{"compound": "CaCuGe", "space_group": "P63/mmc", "method": "HSE06", "heat of formation [eV/atom]": -0.42}
{"compound": "GeLa2Ni8Si", "space_group": "No. 71", "method": "r2SCAN", "heat of formation [eV/atom]": -0.46}
{"compound": "GaPtZr", "space_group": "No. 194", "method": "r2SCAN", "heat of formation [eV/atom]": -1.00}
{"compound": "GeP4RuSn3", "space_group": "No. 1", "method": "PBEsol", "heat of formation [eV/atom]": -0.18}
{"compound": "InLiSeTe", "space_group": "No. 160", "method": "r2SCAN+D3(BJ)", "remark": "doubtful: it includes the strain energy of another functional's geometry", "heat of formation [eV/atom]": -0.86}
{"compound": "AgH6LiNaRh", "space_group": "No. 156", "method": "r2SCAN", "heat of formation [eV/atom]": -0.25}
{"compound": "AgCaIS", "space_group": "No. 166", "method": "LDA", "heat of formation [eV/atom]": -1.39}
{"compound": "Cs2ZnH4", "space_group": "I4/mmm", "method": "WC", "heat of formation [eV/atom]": -0.30}
{"compound": "pseudocubic Si3P4", "space_group": "P-43m", "method": "r2SCAN", "heat of formation [eV/atom]": -0.14}
{"compound": "ordered Zn0.75Hg0.25S", "space_group": "No. 38", "method": "r2SCAN", "heat of formation [eV/atom]": -0.74}
{"compound": "InAsO3", "space_group": "R3m", "method": "HSE06", "heat of formation [eV/atom]": -1.43}
{"compound": "Se5Tl2", "space_group": "No. 87", "method": "PBEsol", "heat of formation [eV/atom]": -0.06}
{"compound": "AlB2LuO6", "space_group": "No. 148", "method": "MACE-MPA-0 (machine-learned potential)", "heat of formation [eV/atom]": -3.10}
{"compound": "GeIn4Sb2Te", "space_group": "No. 121", "method": "r2SCAN", "heat of formation [eV/atom]": -0.24}
{"compound": "ZnTiO3", "space_group": "Cmc21", "experiment": "ZnTiO3 (R-3): formation enthalpy -309.1 kcal/mol (298 K)", "method": "SevenNet-0+D3(BJ) (machine-learned potential)", "heat of formation [eV/atom]": -2.40}
{"compound": "Mo2RuTi", "space_group": "No. 139", "method": "HSE06", "remark": "doubtful: it includes the strain energy of another functional's geometry", "heat of formation [eV/atom]": -0.30}